V2SeS3 (space group Pm) was studied in r2SCAN+rVV10, where its site moments (Se) equals -0.14 μB.
rhombohedral CaHf2Zn9 (space group R-3m, no. 166) was studied in r2SCAN, where its site moments (Hf) equals 0.39 μB.
Within r2SCAN, cubic Sr2RhZrO6 (space group Fm-3m, no. 225) is found to have a site moments (Rh) of 0.50 μB and a site moments (O) of 0.06 μB.
Within r2SCAN, tetragonal NbFeNi2 (space group P4/mmm, no. 123) is found to have a site moments (Nb) of -0.50 μB, a site moments (Fe) of 2.10 μB and a site moments (Ni) of -0.19 μB.
rhombohedral Y2CoRu3 (space group R-3m, no. 166) was studied in r2SCAN, where its site moments (Y) equals -0.06 μB, its site moments (Co) equals 1.60 μB and its site moments (Ru) equals -0.13 μB.
Within r2SCAN, tetragonal Hf2RuB2 (space group P4/mbm, no. 127) is found to have a site moments (Ru) of 0.11 μB.
Within r2SCAN+U+rVV10, K2CoBr2Cl4 (space group C2/m) is found to have a site moments (Co) of 1.80 μB, a site moments (Br) of -0.14 μB and a site moments (Cl) of -0.09 μB.
Within r2SCAN+U, CsZn2PuBr8 (space group R-3) is found to have a site moments (Pu) of 4.82 μB.
tetragonal Ni2PdPt (space group P4/mmm, no. 123) was studied in r2SCAN, where its site moments (Ni) equals 0.95 μB, its site moments (Pd) equals 0.37 μB and its site moments (Pt) equals 0.40 μB.
NaLi2PdCl6 (space group P1) was studied in r2SCAN, where its site moments (Pd) equals 0.55 μB.
MnNi4Ir (space group Cmmm) was studied in r2SCAN, where its site moments (Mn) equals 3.47 μB and its site moments (Ir) equals 0.39 μB.
monoclinic LiGdP4O12 (lithium gadolinium tetraphosphate) (space group C2/c, no. 15) was studied in r2SCAN, where its site moments (Gd) equals 6.88 μB.
monoclinic Mn5Si (space group C2/m, no. 12) was studied in r2SCAN, where its site moments (Si) equals -0.09 μB.
Within r2SCAN+U, rhombohedral KLi6UO6 (space group R-3m, no. 166) is found to have a site moments (U) of 0.91 μB.
orthorhombic ScHf3Co4 (space group Pmmm, no. 47) was studied in r2SCAN, where its site moments (Sc) equals -0.25 μB.
rhombohedral Mg2NiCr3S8 (space group R-3m, no. 166) was studied in r2SCAN, where its site moments (Ni) equals -0.82 μB and its site moments (Cr) equals 2.76 μB.
CsNiNp2S4 (space group Cmcm) was studied in r2SCAN, where its site moments (Ni) equals -0.69 μB and its site moments (Np) equals 3.53 μB.
Within r2SCAN+rVV10, Eu4Bi2O (space group I4/mmm) is found to have a site moments (Bi) of -0.12 μB and a site moments (O) of -0.11 μB.
Within r2SCAN, trigonal AgMnPuO6 (space group P-31c, no. 163) is found to have a site moments (Ag) of -0.05 μB, a site moments (Mn) of 2.40 μB, a site moments (Pu) of 1.40 μB and a site moments (O) of -0.06 μB.
monoclinic Tl2UPuBr8 (space group P2/m, no. 10) was studied in r2SCAN+U, where its site moments (U) equals 2.73 μB and its site moments (Pu) equals 4.82 μB.
Within r2SCAN, Zr6PtZn5 (space group Immm) is found to have a site moments (Pt) of 0.12 μB.
K2NaVI6 (space group R-3) was studied in r2SCAN+U+rVV10, where its site moments (V) equals 2.01 μB.
monoclinic NiInSe2 (space group Cc, no. 9) was studied in r2SCAN, where its site moments (Ni) equals 0.88 μB.
Cr2SiO6 (space group Pnnm) was studied in r2SCAN+U, where its site moments (Cr) equals 1.91 μB.
monoclinic CuPdP2O7 (space group C2/c, no. 15) was studied in r2SCAN+U, where its site moments (Cu) equals 0.75 μB.
Within r2SCAN+rVV10, monoclinic Rb2YUSe4 (space group P2/m, no. 10) is found to have a site moments (U) of 2.67 μB.
monoclinic K2CePuS4 (space group P2/m, no. 10) was studied in r2SCAN+rVV10, where its site moments (Ce) equals 0.99 μB.
trigonal CaNpTiO6 (space group P-31c, no. 163) was studied in r2SCAN, where its site moments (Np) equals 1.01 μB and its site moments (O) equals -0.04 μB.
monoclinic LiTlNpBr5 (space group C2/c, no. 15) was studied in r2SCAN+U, where its site moments (Np) equals 3.78 μB.
monoclinic CsMgTiI6 (space group C2, no. 5) was studied in r2SCAN+U+rVV10, where its site moments (Ti) equals 0.96 μB.
trigonal TlCaPuBr6 (space group P-31c, no. 163) was studied in r2SCAN+U, where its site moments (Pu) equals 4.81 μB.
Within r2SCAN+U, monoclinic Sr3CoRhO6 (space group C2/c, no. 15) is found to have a site moments (Co) of 2.63 μB and a site moments (Rh) of 0.52 μB.